DFT results

| formula | space group | system | method | remark | surface energy σ [J m-2] | measured |
|---|---|---|---|---|---|---|
| rock-salt SrS | Fm-3m | (110) surface, 12.8 Å film | PBE | - | 0.81 | - |
| TiGeSi | C2/c | (001) surface, 4.4 Å film | PET-OMat-S (machine-learned potential) | - | 1.39 | - |
| NbS | P6̄m2, hexagonal | (112̄0) slab, 6.5 Å film | MS2 | doubtful: it includes the strain energy of another functional's geometry | 1.33 | - |
| fluorite-type PtAl2 | Fm-3m | (110) surface, 10.4 Å film | r2SCAN | - | 1.49 | - |
| Na₂TeO₃ | Pma2, orthorhombic | (100) slab, 10.6 Å film | PET-OMAD-S (machine-learned potential) | - | 0.39 | - |
| TiRuNiGa | P4mm, tetragonal | (110) slab, 6.5 Å film | PBE | doubtful: it includes the strain energy of another functional's geometry | 1.55 | - |
| TaMoN₂ | P6₃/mmc, hexagonal | (112̄0) slab, 4.4 Å film | rev-vdW-DF2 | doubtful: it includes the strain energy of another functional's geometry | 3.11 | - |
| MnNiAl₂ | P4/mmm, tetragonal | (110) slab, 3.9 Å film | PBE | doubtful: it includes the strain energy of another functional's geometry | 1.75 | - |
| ZrTi₂N₃ | P3̄m1, trigonal | (101̄0) slab, 10.6 Å film | r2SCAN | - | 2.65 | - |
| LiAuO | I4/mmm, tetragonal | (100) slab, 13.8 Å film | PET-OMat-S (machine-learned potential) | - | 1.63 | - |
| LaAl₂Ge₂ | P3̄m1, trigonal | (112̄0) slab, 6.5 Å film | PBE | - | 0.82 | - |
| Al2SiO5 | Cmcm | (001) surface, 9.1 Å film | PBEsol | - | 1.35 | - |
| Al₄PAs₃ | Cm, monoclinic | (010) slab, 7.9 Å film | LDA | doubtful: it includes the strain energy of another functional's geometry | 0.84 | - |
| Ga₂PSb | Pmn2₁, orthorhombic | (100) slab, 6.2 Å film | PBE+D3(BJ) | doubtful: it includes the strain energy of another functional's geometry | 0.68 | - |
| HfSiO₄ | Cmmm, orthorhombic | (010) slab, 9.8 Å film | PBE | - | 1.34 | - |
| PbSi₂Ge₃ | I4̄m2, tetragonal | (100) slab, 6.2 Å film | PBE | - | 0.66 | - |
| AgFeAs | P4/nmm, tetragonal | (001) slab, 18.0 Å film | PBEsol | doubtful | 0.88 | - |
| LaRu2P2 | I4/mmm | (101) surface, 11.4 Å film | PET-MAD-S 1.6 (machine-learned potential) | - | 1.65 | - |
| alpha-quartz SiO2 | P3121 | (0001) surface, 5.5 Å film | non-SCC DFTB (tight binding) | - | 1.60 | SiO2 (quartz, P3121): mean surface energy = 0.78 J/m² (powder) |
| EuRh₂As₂ | I4/mmm, tetragonal | (100) slab, 4.0 Å film | LDA | doubtful: it includes the strain energy of another functional's geometry | 1.32 | - |
| Fe | Fm3̄m, cubic | (001) slab, 6.8 Å film | MACE-MPA-0 (machine-learned potential) | - | 2.27 | Fe (δ, Im-3m): mean surface energy = 2.22 J/m² (high temperature, printed temperature unit doubtful) |
| clausthalite (PbSe) | - | (001) slab, 15.4 Å film | WC | doubtful: it includes the strain energy of another functional's geometry | 0.28 | - |
| SC16 GaAs | Pa3̄, cubic | (001) slab, 10.6 Å film | r2SCAN | - | 0.54 | GaAs (zinc-blende, F-43m): surface energy = 0.86 J/m² ((110) face) |
| ScRuGe | P-62m | (10-10) surface, 5.9 Å film | PBEsol | doubtful: it includes the strain energy of another functional's geometry | 2.18 | - |
| FeAs2 | Pnnm | (100) surface, 15.8 Å film | rev-vdW-DF2 | doubtful | 2.26 | - |
| TaWMo | P3m1 | (11-20) surface, 11.3 Å film | PBEsol | doubtful: it includes the strain energy of another functional's geometry | 3.22 | - |
| GaSn | I4̄m2, tetragonal | (100) slab, 16.6 Å film | PBE | - | 0.24 | - |
| YSc₄N₅ | C2/m, monoclinic | (100) slab, 4.7 Å film | revPBE | doubtful: it includes the strain energy of another functional's geometry | 3.07 | - |
| ZnHgTe2 | R3m | (11-20) surface, 11.3 Å film | PBE | - | 0.14 | - |
| monoclinic HfO₂ | - | (010) slab, 5.2 Å film | MACE-MPA-0+D3(BJ) (machine-learned potential) | - | 2.77 | - |
| TaNbC₂ | P6̄m2, hexagonal | (112̄0) slab, 4.5 Å film | SevenNet-l3i5 (machine-learned potential) | - | 2.70 | - |
| Cu₃In₂AlO₆ | C2/m, monoclinic | (100) slab, 7.1 Å film | MACE-MPA-0+D3(BJ) (machine-learned potential) | - | 1.92 | - |